Computed values

| formula | symmetry | system | theory | remark | isotropic ¹⁴N hyperfine coupling a [MHz] | axial ¹⁴N hyperfine coupling b (A∥ = a + 2b) [MHz] |
|---|---|---|---|---|---|---|
| wurtzite AlN | P63mc | C on N's site next to Ca on Al's site, charge -1, spin 1/2, about C3v symmetry, nucleus: N with 4 Al at 1.87 to 1.90 Å, 2.86 Å from the atom with the most spin, mean of 3 alike | r2SCAN on HSE06 geometries | in a test radical the isotropic part was over 25% off the all-electron value | 9.64 | 2.51 |